DFT results

V (Im-3m), averaged over orientations, single crystal with fully diffuse surfaces; r2SCAN + a Boltzmann size-effect model (remark: the mean free path is too short for Boltzmann transport to be reliable); thin-film resistivity at 295 K (5 nm thick) 32.8 μΩ cm; thin-film resistivity at 295 K (10 nm thick) 31.0 μΩ cm; thin-film resistivity at 295 K (20 nm thick) 30.2 μΩ cm; thin-film resistivity at 295 K (50 nm thick) 29.8 μΩ cm
the reaction RhCl* → Rh* + Cl* on Si-terminated MnP-type RhSi(011) (axes b < a < c); optB88-vdW//rev-vdW-DF2 (remark: this method puts whole depositions too far uphill); reaction energy (each species adsorbed separately) 0.02 eV
Pt single atom + 2 V_Se (adjacent, both top layer) in free-standing 1H-WSe₂ monolayer, adsorption minimum, atom coming from beneath the sheet; r2SCAN+rVV10 (remark: this method missed its lab check); height above the sheet's mid-plane -2.80 Å
amorphous InGaZnO4 (cooled at 270 K/ps), Ga atom (bonded to 4 O; 3.35 Å from the defect) at interstitial H (charge -1; as a hydroxyl; nearest metals Ga at 2.6 Å, Zn at 2.6 Å, Ga at 2.7 Å, Zn at 2.7 Å and In at 3.0 Å); DFT (r2SCAN) (remark: not checked against measurements; a learned potential made the glass; it may ionize in a larger cell; metals trap two of the electrons, and in HSE06 such forms are almost never as stable as charge +1; includes a lasting rearrangement of the glass; without the cell's charged background, about 0.2 eV higher per unit of positive charge; with the core hole its sign may differ); initial-state Ga 1s binding-energy shift (relative to its element's mean in the defect-free film) -0.04 eV; initial-state Ga 1s binding-energy shift (relative to the same atom without the defect) -0.25 eV
an isolated pair of neutral Xe and Hf atoms, lowest electronic state found, relative to the separate atoms; scalar-relativistic MP2 (remark: not checked against measurements; lacks spin-orbit coupling, which matters here); interaction energy (1.2 Å apart) 138.6 eV; interaction energy (1.3 Å apart) 95.98 eV; interaction energy (1.4 Å apart) 66.92 eV; interaction energy (1.5 Å apart) 46.34 eV; interaction energy (1.6 Å apart) 32.38 eV; interaction energy (1.8 Å apart) 16.14 eV
W at the Ir(111)/α-quartz SiO₂(0001) coincidence interface with O-terminated SiO₂, most stable site, solute coverage 1 atom per 0.83 nm², 13:4 coincidence cell, 13.9° rotation, SiO₂ strained -0.4% and -0.4%; DFT (r2SCAN) (remark: an idealized interface, with no sites tried inside the SiO2; the partner has distorted); shortest W-O distance from the solute 1.89 Å; Bader charge of the W solute 1.81 e; Voronoi volume of the W solute 13.4 Å³
an isolated pair of neutral Te and Os atoms, lowest electronic state found, head-on collision, by centre-of-mass energy; scalar-relativistic Hartree-Fock (remark: not checked against measurements; lacks spin-orbit coupling, which matters here); distance of closest approach (at 1 eV) 2.088 Å; distance of closest approach (at 3 eV) 1.993 Å; distance of closest approach (at 10 eV) 1.796 Å; distance of closest approach (at 30 eV) 1.566 Å; distance of closest approach (at 100 eV) 1.277 Å
non-crystalline In-Ga oxide of metal composition In:Ga = 1:1, O atom (bonded to 2 In and 1 Ga; 3.08 Å from the defect) at an O vacancy holding one H (charge +1; as H on metal; the missing O was bonded to 2 In and 1 Ga; nearest metals In at 1.8 Å, In at 2.0 Å, Ga at 2.8 Å, In at 3.6 Å and Ga at 3.7 Å); LAK on r2SCAN geometries (remark: such values missed their lab check; a learned potential made the glass; includes a lasting rearrangement of the glass); quadrupole coupling C_Q of ¹⁷O 3.83 MHz
bare noncrystalline HfO₂, reaction HfCl4 → HfCl3* + Cl*, cell footprint 1.19 nm², gas pressure set to 10 Pa; transition-state theory on HSE06-D3(BJ)//r2SCAN+rVV10 (remark: r2SCAN+rVV10 missed its lab check on sticking probabilities; an unconfirmed saddle; one patch of a glass that a learned potential made; other bonds change too; the adsorbed molecule has a nearly broken bond; with estimated vibrations); Arrhenius activation energy of the reaction from the adsorbed state (250 °C) 0.09 eV; log10 of the rate constant of the reaction from the adsorbed state in s⁻¹ (250 °C) 12.4; log10 of the forward rate per site in s⁻¹, ignoring the reverse reaction (250 °C) 4.1
HgCl₂(cr), molecular crystal, SG Pnma, 4 f.u./primitive cell; r2SCAN-D4//rev-vdW-DF2 (remark: the same calculation in rev-vdW-DF2 missed its lab check on differences between like compounds); static sublimation energy (no vibrations) 81.9 kJ/mol; sublimation enthalpy at 298 K 78.3 kJ/mol; D4 dispersion part of the static sublimation energy 24.6 kJ/mol
the reaction CH3C(O)NCH* + O* → CH3C(O)NC* + OH* on Cu(111); harmonic transition-state theory on optB88-vdW//rev-vdW-DF2 (remark: the same calculation in rev-vdW-DF2 missed its lab check on barriers); log10 of the forward rate constant in s⁻¹ (200 °C, per site at unit coverages) 7.7; log10 of the forward rate constant in s⁻¹ (300 °C, per site at unit coverages) 8.9; log10 of the forward rate constant in s⁻¹ (400 °C, per site at unit coverages) 9.7; log10 of the backward rate constant in s⁻¹ (300 °C, per site at unit coverages) 3.1
gaseous ZnMe(OtBu), name: (tert-butoxo)(methyl)zinc; B2GP-PLYP-D3(BJ)//ωB97X-D3(BJ) (remark: not checked against measurements; the ion is at best metastable); adiabatic electron affinity -0.24 eV; anion vertical detachment energy 0.78 eV